First-principles data

* initially bare cubic TaN(100), then modified (added F: 5.2 per nm²), recoil ejection of F from the surface, kick along the outward normal to the F atom, which has 1 F-Ta bond to the surface and is outermost, 0.77 nm² cell at 0 K: RPBE on r²SCAN geometries (remark: not checked against measurements) single-point removal energy of neutral F with no geometry optimization 5.62 eV
* amorphous Zr2Al2O7, one H2 molecule, at one cell's lowest site, centred 2.38 Å from the nearest atom of the undisturbed glass, closest contact H to O 2.11 Å, at rest: r²SCAN+rVV10 (remark: a learned potential made the glass; for the intact gas, which may also react with the glass) highest harmonic normal-mode frequency of the gas species with the glass network fixed 4220 1/cm, 2nd highest harmonic frequency of the guest (host atoms fixed) 710 1/cm, 3rd highest harmonic frequency of the guest (host atoms fixed) 600 1/cm, 4th highest guest harmonic frequency in the frozen-host approximation 540 1/cm, 5th highest guest harmonic frequency in the frozen-host approximation 400 1/cm, 6th highest guest harmonic frequency in the frozen-host approximation 360 1/cm
* amorphous InGaZnO4, In atom (neighbours O at 2.10, 2.14, 2.15, 2.19 and 2.28 Å; nearest metal Zn at 2.96 Å; 5.27 Å from the defect) at an O vacancy holding one H (charge 0; as H on metal; the missing O was bonded to 3 In and 1 Zn; nearest metals Zn at 1.8 Å, In at 2.2 Å, In at 2.4 Å, In at 2.6 Å and Zn at 3.0 Å): LAK on r²SCAN geometries (remark: a learned potential made the glass; it may ionize in a larger cell; this form is never the stable one in HSE06) s-like net spin within the atom's PAW radius 0.003 electrons, p-orbital spin population in the atom's PAW sphere 0.001 electrons, atomic d spin population ρ$_{d}$ within the PAW radius 0.000 electrons
* Co(acac)3 adsorbed on Co/Si-terminated CoSi2(110), acac: acetylacetonate: detailed balance with unit sticking on rev-vdW-DF2 (remark: this method missed its lab check on binding energies) common logarithm of the desorption rate coefficient k$_{des}$ in s⁻¹ at 200 °C 2.0, common logarithm of the desorption rate coefficient k$_{des}$ in s⁻¹ at 300 °C 5.7, common logarithm of the desorption rate coefficient k$_{des}$ in s⁻¹ at 400 °C 8.2